[HSE06 on r2SCAN geometries] underdense amorphous InGaZnO4 of density 4.75 g/cm³, Ga atom (bonded to 4 O; 3.22 Å from the defect) at interstitial H (charge -1; as H on metal; nearest metals Ga at 1.6 Å, Zn at 2.1 Å, Ga at 3.2 Å, Zn at 3.4 Å and In at 3.7 Å) (remark: such values missed their lab check; a learned potential made the glass; usually not the lowest form at this charge; the sign means little, as η is near 1): C_Q (e²qQ/h) of ⁷¹Ga = 15.2 MHz
[LAK on r2SCAN geometries] amorphous-phase Ga2O3, Ga atom (bonded to 4 O; 3.35 Å from the defect) at an O vacancy holding two H (charge +2; as one H on metal and a hydroxyl; the missing O was bonded to 4 Ga; nearest metals Ga at 1.8 Å, Ga at 2.1 Å, Ga at 2.2 Å, Ga at 2.4 Å and Ga at 3.3 Å) (remark: such values missed their lab check; a learned potential made the glass): C_Q (e²qQ/h) of ⁷¹Ga = 21.7 MHz
[HSE06 on r2SCAN geometries] amorphous phase of In-Ga-Zn-O with 1:2:1 cation stoichiometry, Ga atom (bonded to 4 O; 3.19 Å from the defect) at interstitial H (charge +1; as a hydroxyl; nearest metals Ga at 2.4 Å, Ga at 2.4 Å, Ga at 2.7 Å, Ga at 2.8 Å and Ga at 3.2 Å) (remark: such values missed their lab check; a learned potential made the glass; includes a lasting rearrangement of the glass): C_Q (e²qQ/h) of ⁷¹Ga = 13.4 MHz
[HSE06 on r2SCAN geometries] amorphous oxide of In and Ga in the atomic ratio 1:1, Ga atom (bonded to 5 O; 2.94 Å from the defect) at an O vacancy holding one H (charge -1; as H on metal; the missing O was bonded to 1 In and 2 Ga; nearest metals Ga at 1.9 Å, Ga at 2.0 Å, In at 2.2 Å, In at 3.1 Å and Ga at 3.2 Å) (remark: such values missed their lab check; a learned potential made the glass; it may ionize in a larger cell; metals trap two of the electrons, and in HSE06 such forms are almost never as stable as charge +1): C_Q (e²qQ/h) of ⁷¹Ga = -11.8 MHz
[r2SCAN] amorphous phase of In-Ga-Zn-O with 4:2:3 cation stoichiometry, Ga atom (bonded to 4 O; to 5 O without the defect; 3.45 Å from the defect) at interstitial H (charge -1; as a hydroxyl; nearest metals Ga at 2.4 Å, Zn at 2.6 Å, Zn at 2.8 Å, In at 2.9 Å and Ga at 3.0 Å) (remark: such values missed their lab check; a learned potential made the glass; metals trap two of the electrons, and in HSE06 such forms are almost never as stable as charge +1): C_Q (e²qQ/h) of ⁷¹Ga = -16.4 MHz, electric field gradient asymmetry parameter = 0.86
[LAK on r2SCAN geometries] amorphous oxide of Ga and Zn in the atomic ratio 1:2, Ga atom (bonded to 4 O at 1.81 to 1.89 Å) (the higher in coupling of 2 such), pristine, quenched model 1 (remark: such values missed their lab check; a learned potential made the glass): C_Q (e²qQ/h) of ⁷¹Ga = 11.3 MHz
[LAK on r2SCAN geometries] amorphous phase of In-Ga-Zn-O with 1:3:2 cation stoichiometry, Ga atom (bonded to 4 O at 1.80 to 1.89 Å) (the 2nd highest in coupling of 4 such), pristine, quenched model 4 (remark: such values missed their lab check; a learned potential made the glass): C_Q (e²qQ/h) of ⁷¹Ga = -13.9 MHz
[r2SCAN] amorphous oxide of Ga and Zn in the atomic ratio 5:1, Ga atom (with a share of the trapped electrons; neighbours O at 1.85, 1.97 and 2.01 Å; nearest metal Ga at 2.58 Å; 1.45 Å from the defect) at an O vacancy (charge 0; the missing O was bonded to 3 Ga; nearest metals Ga at 1.4 Å, Ga at 1.5 Å, Ga at 2.1 Å, Ga at 3.2 Å and Ga at 3.3 Å) (remark: such values missed their lab check; a learned potential made the glass): C_Q (e²qQ/h) of ⁷¹Ga = -29.4 MHz, electric field gradient asymmetry parameter = 0.26